First-principles data

crystal; symmetry; case; theory; remark; result; expt.
Ti₂Cu₁₂AlNi; No. 42; -; r²SCAN; -; ΔEf -0.05 eV/atom; -
Cu₂SnBi; No. 187; As atom occupying a Sn lattice site, 1 of 8 replaced; GGA-PBE; -; DOS near EF (about ±0.4 eV) 0.394 states/eV per atom; -
Ta₂O₅; -; (010) film, with a thickness of about 13 Å; GGA-PBE; -; computed minimum direct band gap 2.087 eV; -
PtNiSi₂(010) surface; No. 26; film thickness 11.7 Å; r²SCAN+rVV10+SOC; -; DOS near EF (about ±0.2 eV) 0.481 states/eV per atom; -
ordered Cd₀.₅Zn₀.₅S₀.₅Se₀.₅; No. 156; neutral Se antisite on the S site, 36-site supercell, all Δμ = 0 relative to the elemental phases; PET-MAD-S 1.6+D3(BJ) (machine-learned potential); -; energy of formation 0.19 eV; -
2H-WTe2; P63/mmc; sheet, 1 layer; rVV10; -; CBM effective mass 0.32 m0; -
Ni₃TeO₆; No. 146; neutral Ni vacancy (site 2 of 3), 40 atoms per supercell; GGA-PBEsol; -; "total magnetization of the cell 8.005 Bohr magnetons; largest single-site spin moment (m_max) 1.483 Bohr magnetons"; -
TaWSi₂C₄; No. 156; neutral Ta vacancy, 32-site supercell, all Δμ = 0 relative to the elemental phases; PET-OMat-S (machine-learned potential); -; energy of formation 3.17 eV; -
ZrHfTiGeO₈; No. 6; -; revPBE; -; CBM effective mass 1.64 m0; -
InAl2N3; P3m1; neutral Al vacancy (site 4 of 4), 36-atom cell; r²SCANh; -; "total magnetization of the cell 2.995 Bohr magnetons; largest single-site spin moment (m_max) 0.484 Bohr magnetons"; -
anti-NiAs-type NbN; -; -; optB88-vdW; -; DOS near EF (about ±0.4 eV) 0.203 states/eV per atom; -
NaCl-type NaH(001) surface; -; film thickness 21.6 Å; GGA-PBEsol; -; "vertical distance between the film's topmost and bottommost nuclei 19.20 angstrom; minimum nearest-neighbour distance 2.382 angstrom"; -
ordered Sn₀.₅Ge₀.₅; No. 44; -; PET-OMat-S (machine-learned potential); -; ΔEf 0.05 eV/atom; -
In₂GaP₃; No. 1; -; GGA-PBEsol; -; hole effective mass mh* harmonically averaged over directions 0.144 m0; -
rutile VO2; P42/mnm; (100) surface, 11.4 Å film; LDA; doubtful; work function 6.08 eV; VO2 (P21/c): work function = 4.81 eV
stishovite (SiO₂); -; (100) facet, film thickness 12.7 Å; SevenNet-0 (machine-learned potential); -; E_surf 1.05 J m⁻²; SiO2 (phase not stated): mean surface energy = 0.307 J/m² (silica)
InGaAlP₃; No. 156; neutral P vacancy (next to 3 Al and 1 Ga), 24-site supercell, all Δμ = 0 relative to the elemental phases; GGA-PBEsol; doubtful; energy of formation 3.76 eV; -
ordered Cd₀.₅Zn₀.₅Ga₂O₄; No. 216; Ni atom occupying a Ga lattice site, 1 of 8 replaced; r²SCAN; doubtful: it includes the strain energy of another functional's geometry; energy of substitution 2.83 eV; -
Ba₃Sr₃Pb₂SO; No. 121; -; revTPSS; -; computed Eg 0.00 eV; -
TiNbO₄(010) surface; No. 65; film thickness 13.6 Å; r²SCAN; -; DOS near EF (about ±0.2 eV) 0.559 states/eV per atom; -
SrCu2O3; Pmmn; (100) surface, 7.9 Å film; AM05; doubtful: it includes the strain energy of another functional's geometry; E_surf 0.93 J m⁻²; -
MgPbSSe; No. 160; Sb atom occupying a S lattice site, 1 of 7 replaced; rSCAN; doubtful: it includes the strain energy of another functional's geometry; energy of substitution 2.70 eV; -
NaCl-type NdS; -; neutral S vacancy, 32 atoms per supercell; GGA-PBEsol; -; "average outward breathing displacement of the defect's nearest neighbours 0.030 angstrom; maximum change in position of a host atom 0.030 angstrom"; -
CdTeMoO₆; No. 113; sheet, 1 layer thick; PBE+D3(BJ); doubtful; hole effective mass mh* harmonically averaged over directions 7.981 m0; -
Sr4BiSb; I4mm; (100) surface, 10.0 Å film; vdW-DF-cx; -; work function 1.34 eV; -
Bi₂O₂Te(101) surface; No. 139; film thickness 7.6 Å; PBE+D3(BJ); -; E_surf 0.77 J m⁻²; -
SnSi2O6; C2; -; GGA-PBE; -; ΔEf -2.23 eV/atom; -
Al4SbPAs2; Pm; neutral Al vacancy (next to 3 As and 1 Sb), 32-atom cell, from the pure elements; PBE+D3(BJ); doubtful: it includes the strain energy of another functional's geometry; energy of formation 2.76 eV; -
ordered Cd₀.₅Hg₀.₅Te(112̄0) surface; No. 156; film thickness 4.5 Å; optB88-vdW; -; ionization energy 5.40 eV; -
monoclinic Li₂MnO₃; -; N atom occupying an O lattice site (site 2 of 2), 1 of 18 replaced; r²SCAN; -; "a-axis lattice constant 4.909 angstrom; length of lattice vector b 8.514 angstrom; c 5.003 angstrom; avg. dopant–NN distance (6 neighbors) 2.069 angstrom; atomic volume change ΔΩ/Ω0 0.516 %"; -
ordered MgS₀.₂₅Se₀.₂₅Te₀.₅; No. 6; Br atom occupying a Se lattice site, 1 of 4 replaced; MACE-MPA-0 (machine-learned potential); -; energy of substitution 0.32 eV; -
α-TiCl3; R-3; sheet, 3 layers; PBE+D3(BJ); -; "DOS near EF (about ±0.2 eV) 0.672 states/eV per atom; near-EF spin polarization 99.98 %; largest single-site spin moment (m_max) 0.758 Bohr magnetons"; -